Formula	Space group	Case	Functional	Remark	Result
CH3 adsorbed on Ru(0001) precovered with 1.3 dmpd per nm²	-	1.59 nm² cell, dmpd: 2,4-dimethylpentadienyl	r2SCAN+rVV10//rev-vdW-DF2	the same calculation in rev-vdW-DF2 missed its lab check on clean surfaces	adsorption energy E_ads (negative = bound) -2.27 eV
rutile GeO₂	P4₂/mnm	Fe on the Ge site, charge 0, spin 1, about D2h symmetry, nucleus: O with 1 Fe at 1.87 Å and 2 Ge at 1.87 to 1.91 Å, 1.87 Å from the atom with the most spin, mean of 4 alike	r2SCAN on HSE06 geometries	-	electric quadrupole interaction constant eQV_zz/h of O-17 7.07 MHz; spin density integrated over the atom's Voronoi cell 0.039 electrons
iPrOH adsorbed on bare hexagonal La2O3(0001)	-	adsorbed as the whole molecule, 0.83 per square nanometre	r2SCAN+rVV10	-	E_def(surface) 0.09 eV; adsorbate strain energy (distortion/interaction analysis) 0.04 eV; adsorbate-surface interaction energy relative to the deformed fragments -1.02 eV; nonlocal vdW term of the adsorption energy -0.25 eV
Al	Fm-3m	Cu-B pair (Cu on Al's site and interstitial B), 108-site supercell, 4.41 Å apart, sharing 1 host neighbour, B beside 6 Al	PBEsol on rescaled r2SCAN geometries	not checked against measurements; may not be converged with the k-mesh	binding energy of the complex (positive if association is favoured) 0.020 eV
atomic B on the TiN(100) surface	-	B at 1.4 at./nm², strongest binding site	rev-vdW-DF2	-	h_B above the clean-surface top atomic plane 1.26 Å; d_min(B–N) 1.37 Å; net Bader charge of B 0.49 e
Zr substituting for Ni at the Σ5 (310)[001] symmetric tilt grain boundary in CsCl-type NiAl	-	boundary area 0.52 nm² per zirconium atom, laterally clamped tension normal to the boundary at 0 K, bicrystal with 112 sites, least width 5.7 Å, boundary spacing 13 Å, clean bicrystal length as gauge length, tension counted positive	RPBE	-	normal traction at 16.5% strain 15.8 GPa
C₂H₂ on Rh(100)	-	-	optB88-vdW//rev-vdW-DF2	the same calculation in rev-vdW-DF2 missed its lab check	adsorption energy E_ads (negative = bound) -3.20 eV; formation energy w.r.t. CH₄(g) + H₂(g) 1.23 eV
SiHCl2 adsorbed on Si-terminated Mo3Si(110) precovered with 8.9 Cl per nm²	-	1.35 nm² cell	rev-vdW-DF2	this method missed its lab check on clean surfaces; the layer rearranges into a higher form than its reference, and a lower one may exist	formation energy (gas-phase references: HCl, SiH₄, H₂) -0.85 eV; change in E_ads with respect to the pristine surface (positive = less strongly bound) 2.00 eV
Si	-	substitutional Ga dopant next to a substitutional Te dopant, N↑ − N↓ equivalent to 0 μB at q = +1 and 1 μB at q = 0	HISS	depends on the cell's size; such barriers missed their lab check, and real ones can be far lower	classical electron trapping barrier from configuration-coordinate potential energy curves, defect charge +1 before capture 0.02 eV; Marcus electron-capture barrier, q = +1 0.01 eV
Hf₀.₅Zr₀.₅O₂:Tb (18.8 cat%) in the monoclinic P21/c phase with compensating V_O on 4.69% of sites	-	0 GPa, Hf₁₃Zr₁₃Tb₆O₆₁ quasirandom supercell, single configuration	r2SCAN+rVV10	not checked against measurements	isotropic aggregate bulk modulus, (KV + KR)/2 180 GPa; Hill-averaged shear modulus 84 GPa
single Ru atom adsorbed on a pseudomorphic Cu bilayer on W(110)	-	-	r2SCAN+rVV10	this method missed its lab check on metal adatoms; a lower site may have been missed; functionals disagree on its spin; the added element's arrangement is assumed; one such structure, met by chance	adsorption energy referenced to the free atom, for the incorporated or reconstructed state -6.562 eV
zinc-blende GeSi	-	Na on the Ge site	DD-RSH-CAM	not converged with the cell's size	trap level Et − Ev (-1/0) 0.46 eV; trap depth Ec − Et (-1/0) 0.54 eV
amorphous In-Zn oxide (In:Zn = 1:5)	-	O atom (bonded to 4 Zn; 2.81 Å from the defect) at an O vacancy (charge +2; the missing O was bonded to 4 Zn; nearest metals Zn at 1.9 Å, Zn at 2.0 Å, Zn at 2.1 Å, Zn at 2.9 Å and Zn at 3.3 Å)	LAK on r2SCAN geometries	such values missed their lab check; a learned potential made the glass	¹⁷O quadrupolar coupling constant C_Q 2.47 MHz
crystalline W(tBuC₅H4)2Cl₂	-	molecular crystal, space group P21, hypothetical packing copied from the Mo analogue	PBE0-D4//rev-vdW-DF2	the same calculation in rev-vdW-DF2 missed its lab check on differences between like compounds; melting and decomposition are ignored; this method overstates metal-organics' vapor pressures, on average over tenfold	log₁₀(P_sat/Pa) at 25 °C -5.6; log₁₀(P_sat/Pa) at 200 °C 2.5; log₁₀(P_sat/Pa) at 250 °C 3.8; log₁₀(P_sat/Pa) at 300 °C 4.9; sublimation temperature T_sub at a vapour pressure of 1 mmHg 460 K
bare wurtzite ZnO(10-10)	-	ligand transfer O* + CH3COCl → O-CO(CH3)* + Cl*, which hands Cl to a top Zn atom (originally bonded to 3 O), 1.34 nm² cell	r2SCAN+rVV10	not checked against measurements	adsorption energy before reaction (negative if bound) -1.02 eV; ΔE from the separated reactants to the product -2.97 eV; reaction energy ΔE = E(product) − E(separated reactants), most favorable site found -3.07 eV
In-Ga-Zn oxide (amorphous, 1:4:1 metal atomic ratio)	-	Zn atom (neighbours O at 1.92, 1.94 and 1.98 Å; H at 1.79 Å; nearest metal Ga at 2.89 Å; 1.79 Å from the defect) at an O vacancy holding one H (charge -1; as H on metal; the missing O was bonded to 1 In, 1 Ga and 1 Zn; nearest metals Ga at 1.5 Å, In at 1.8 Å, Zn at 2.3 Å, In at 3.4 Å and Ga at 3.6 Å)	r²SCAN	such values missed their lab check; a learned potential made the glass; metals trap two of the electrons, and in HSE06 such forms are almost never as stable as charge +1	⁶⁷Zn quadrupole coupling constant (C_Q) 33.3 MHz; EFG asymmetry parameter η 0.27
isolated Pt_ad on Cu(110) (biaxial tension, ε = 1.5%)	-	-	transition-state theory on r2SCAN+rVV10	not checked against measurements	k_hop,2 per path, second-easiest direction (T = 25 °C) 4.1e-23 s⁻¹; k_hop,2 per path, second-easiest direction (T = 100 °C) 3.8e-16 s⁻¹; k_hop,2 per path, second-easiest direction (T = 250 °C) 3.3e-08 s⁻¹; k_hop,2 per path, second-easiest direction (T = 400 °C) 0.00083 s⁻¹
decomposition of Al(Me-amd)(CH₃)₂* to Al(CH₃)₂* + Me-amd* on the (0001) face of Co	-	Me-amd: N,N'-dimethylacetamidinate	harmonic transition-state theory on optB88-vdW//rev-vdW-DF2	the same calculation in rev-vdW-DF2 missed its lab check on barriers	log10 of the rate constant of the forward reaction in s⁻¹ at 200 °C 10.0; log10 of the rate constant of the forward reaction in s⁻¹ at 300 °C 10.6; log10 of the rate constant of the forward reaction in s⁻¹ at 400 °C 11.0; log10 kb (s⁻¹ per site, unit coverages) at 300 °C 12.5; log10 of the reactive sticking coefficient at 300 °C 0.0
gaseous CFCl2	-	name: dichlorofluoromethyl radical	binary-encounter-Bethe (BEB) theory on G0W0 levels//ωB97X-D3(BJ)	this method missed its lab check	maximum of the total ionization cross section σ_ion(E) for electron collisions 9.19 Å²
bare AlN(10-10)	-	I atom (bonded to Si) of intact adsorbed SiH2I2, coverage 1.08 per nm²	PBEsol ΔSCF on r2SCAN+rVV10 geometries	its lab check passed, but had no case like this; at best metastable, as a reacted form is lower	EB(I 3d5/2) (adsorbate-free surface E_vac = 0, calibrated to one experimental line) 625.21 eV
(111) RuTi surface	Pm-3m	Ti atom 0.68 Å below the topmost atom on the Ru-terminated side of a relaxed 15.9 Å thick (1×1) slab, other side Ti-terminated, cleaved between planes 0.89 Å apart	r²SCAN	r2SCAN probably overstates the clean faces' magnetism	outward relaxation relative to the bulk-terminated position -0.04 Å; displacement parallel to the surface from the ideal bulk site 0.00 Å; partial charge from Bader analysis 1.27 e; d_min(Ti-Ru) 2.596 Å; local magnetic moment 0.17 μ_B
anatase-phase TiO₂ with 1 Ti replaced by Sb and 1 O replaced by N in a cell of 16 formula units	-	most stable configuration found, fully relaxed, Pm symmetry, ideal anatase axes, a ≤ b	LDA	the same calculation in PBEsol on the r2SCAN+rVV10 structure missed its lab check	optical dielectric constant along the a axis 6.65; high-frequency dielectric constant along b 6.80; ε^∞_cc 6.28
HfZrO₄	Pc	Y on the Zr site next to a H interstitial defect, polar orthorhombic polymorph, (001) planes occupied alternately by hafnium and zirconium, defect with net charge -1, electron spin 1/2 and symmetry close to C1	DD-PBE0 on HSE06 geometries	this charge is never the stable one	total hydrogen spin population 0.21 electrons; total hafnium spin population 0.08 electrons; total oxygen spin population 0.27 electrons; total yttrium spin population 0.00 electrons; total zirconium spin population 0.44 electrons
(0001) surface of β-Si₃N₄ covered with NH₂ (6.0 nm⁻²) and NH (6.0 nm⁻²)	-	reaction N-WF3(NH2)2* + NH3 → N-WF2(NH2)3* + HF (co-reactant's ligand exchange; following N-H* + WF6 → N-WF5* + HF and then N-WF5* + NH3 → N-WF4(NH2)* + HF and then N-WF4(NH2)* + NH3 → N-WF3(NH2)2* + HF; the grafted W is bonded to one N of the surface; one surface proton has also moved), 1.50 nm² supercell	r2SCAN+rVV10	not checked against measurements; includes a rearrangement of the surface; other bonds change too	reactant adsorption energy (negative if bound) -0.60 eV
hydroxylated α-Al2O3(0001), with 15.3 bridging OH per nm²	-	band of the Al-O stretch of OH bonded to two Al (2 modes per cell) at the reacting site after the step O-H* + Si(nPr)Cl3 → O-Si(nPr)Cl2* + HCl, 1.4 nm² cell	PBEsol	such values missed their lab check in r2SCAN+rVV10; the product may have lower forms; less sure, as it couples to atoms that were held	intensity-weighted centroid of the harmonic frequencies 669 cm^-1
a-InGaO (In:Ga = 1:5)	-	Ga atom (bonded to 4 O; 2.63 Å from the defect) at interstitial H (charge +1; as a hydroxyl; nearest metals Ga at 2.4 Å, Ga at 2.6 Å, Ga at 2.7 Å, In at 2.8 Å and In at 2.9 Å)	LAK on r2SCAN geometries	such values missed their lab check; a learned potential made the glass	gallium-71 quadrupolar coupling C_Q 12.3 MHz
α-AlF3(01-12) with one added AlF3 unit	-	reaction Al(tfac)* + F* + Htfac(g) → Al(tfac)2* + HF(g) (tfac = trifluoroacetylacetonate) at the added Al atom (originally bonded to 5 F), 1.92 nm² cell	HSE06-D3(BJ)//r2SCAN+rVV10	not checked against measurements; a state may be metastable	ΔE_uptake of the ligand -0.85 eV
YAl₃N₄	Cm	Sc on the Al site, ordered alloy, Wyckoff position 2a, coordinated by 4 N at an average distance of 1.95 Å	HSE06	this charge state isn't settled	nearest-neighbor Sc-N distance (charge state +2) 2.05 Å; displacement of Sc from the lattice site in charge state +2 0.62 Å; nearest-neighbor Sc-N distance (charge state +1) 2.02 Å; displacement of Sc from the lattice site in charge state +1 0.16 Å; nearest-neighbor Sc-N distance (charge state 0) 2.02 Å; displacement of Sc from the lattice site in charge state 0 0.13 Å
a-GaZnO (Ga:Zn = 1:5)	-	Ga atom (neighbours O at 1.86, 1.91 and 1.93 Å; nearest metal Zn at 3.02 Å; 1.8 Å from the defect) with the most spin in its sphere at an O vacancy holding one H (charge 0; as H on metal; the missing O was bonded to 1 Ga and 2 Zn; nearest metals Ga at 1.8 Å, Zn at 1.9 Å, Zn at 1.9 Å, Zn at 3.2 Å and Zn at 3.3 Å)	HSE06 on r2SCAN geometries	a learned potential made the glass; it may ionize in a larger cell; this form is never the stable one in HSE06	s-projected atomic spin population (PAW sphere) 0.182 electrons; p spin population ρp inside the atom's PAW sphere 0.111 electrons; local d spin magnetization in the PAW sphere 0.002 electrons
cubic Y2O3	Ia-3	Al on Y's site, charge +2, spin 1, on the Y site with 6 O at a mean 2.28 Å, about C2 symmetry, nucleus: Al with 4 O at 1.82 to 1.86 Å, part of the defect, 2.89 Å from the atom with the most spin	HSE06	-	²⁷Al CQ -1.99 MHz; EFG asymmetry parameter η 0.40; spin density integrated over the atom's Voronoi cell -0.011 electrons; s-projected spin magnetization within the atom's PAW sphere -0.001 electrons; p contribution to the site's PAW-sphere spin magnetisation -0.003 electrons; d-projected spin magnetization within the atom's PAW sphere -0.002 electrons
CH₂N(CH₂)CH₂(ads) → CH₂NCH₂(ads) + CH₂(ads) on η2-phase CuAl(001), Al/Cu-terminated, Miller indices referred to axes b < c < a	-	-	optB88-vdW//rev-vdW-DF2	not checked against measurements	reaction energy E_rxn, non-interacting separate adsorbates -0.67 eV
MgAl2O4 spinel	Fd-3m	Gd on Mg's site	DD-RSH-CAM	a lower state may be missing; a further charge may be stable; this method missed its lab check	lower limit of the stable charge states -1 e